Simulation summary

GW (G0W0@r2SCAN) predicts that Sn₄H₈N₂S₂ (space group C2/c, monoclinic) has a calculated smallest direct gap of 3.059 eV. DFT-r2SCAN predicts that ordered Mg₀.₇₅Cd₀.₂₅O (space group Cmmm, orthorhombic) has a mean electron mass of 0.31 m_e. r2SCAN+D3(BJ) predicts that Nb2ZrSeTe5 (space group P3m1) has a volume of 27 Å³/atom. HISS predicts that La₅Si₄ (space group C2/m, monoclinic) has a calculated band gap of 0.0 eV. MS1 predicts that RuIrNi₃Al₅ (space group P4mm, tetragonal) has an energy of formation of -0.8 eV/atom. DFT (LDA) gives niobium pentaiodide (NbI₅) (space group P1̄, triclinic) a mean electron mass of 1.42 m_e. PET-OMat-S (machine-learned potential) gives Fe₅Pt₄Co (space group P4/mmm, tetragonal) a volume of 13 Å³/atom. optB88-vdW predicts that Zr₂CoAs₂ (space group P6₃/mmc, hexagonal) has a density of states within about 0.2 eV of the Fermi level of 0.568 states/eV per atom and a largest spin moment on one atom of 0.435 μB. HSE12s predicts that CaMgCu₂P₂ (space group P3̄m1, trigonal) (remark: doubtful) has a calculated band gap of 0.3 eV. DFT-r2SCAN predicts that HfMoW2O10 (space group Cm) has a density of states within about 0.4 eV of the Fermi level of 0.164 states/eV per atom, a spin polarisation near the Fermi level of 11.78 % and a largest spin moment on one atom of 0.881 μB. AM05 gives InBiS₂ (space group R3̄m, rhombohedral) a volume of 25 Å³/atom. PET-OMat-S (machine-learned potential) gives TaCoSi (space group P4̄2m, tetragonal) a transverse speed of sound in a polycrystal of 2.874 km/s and an elastic Debye temperature of 385.9 K. DFT (LDA) predicts that SrNiH₆ (space group R3̄m, rhombohedral) has a volume of 9 Å³/atom. optB88-vdW gives Ti₂PtPdGa₂ (space group P6̄m2, hexagonal) a density of states within about 0.2 eV of the Fermi level of 0.646 states/eV per atom. MN15-L gives Cu₂Al₃ (space group P3̄m1, trigonal) (under biaxial strain of -0.8% in the (101̄0) plane) a density of states within about 0.2 eV of the Fermi level of 0.210 states/eV per atom. DFT-HSE06 predicts that LiCd₂InSe₄ (space group I4̄2m, tetragonal) (under biaxial strain of +1.5% in the (001) plane) has a calculated smallest direct gap of 2.041 eV, a hole mass (harmonic mean over directions) of 0.445 m_e, an energy relative to the unstrained cell of 1.471 meV/atom and a mean in-plane stress, positive in tension of 0.575 GPa. DFT-r2SCAN predicts that Ta₃Ni₂ (space group I4/mmm, tetragonal) has a volume of 15 Å³/atom. DFT-PBEsol predicts that Be₄ZnTe₅ (space group I4̄m2, tetragonal) has a hole mass (harmonic mean over directions) of 0.285 m_e, a shear modulus (Hill average) of 36.11 GPa, a Young's modulus (Hill average) of 89.78 GPa, an elastic constant C11 of 112.1 GPa and an elastic constant C12 of 21.24 GPa. DFT-HSE06 gives YNi₄Cd (space group F4̄3m, cubic) a density of states within about 0.2 eV of the Fermi level of 0.361 states/eV per atom. DFT-PBEsol predicts that Pt₇Ni₅ (space group Pmm2, orthorhombic) (under biaxial strain of -2% in the (010) plane) has a volume of 13 Å³/atom. AM05 gives Ta₆FeAlGa (space group P6̄, hexagonal) (+1% [0001] uniaxial strain) a density of states within about 0.2 eV of the Fermi level of 0.582 states/eV per atom. EAM (force field) predicts that FePt₄Ni₄ (space group I4/mmm, tetragonal) (-0.8% [100] uniaxial strain) has an energy relative to the unstrained cell of 0.422 meV/atom and a uniaxial stress, positive in tension of -1.419 GPa. DFT (LDA) gives TaHfC₂ (space group C2/m, monoclinic) a volume of 11 Å³/atom. DFT-r2SCAN gives In₄Sn₄BiSb₃ (space group P3m1, trigonal) a volume of 30 Å³/atom.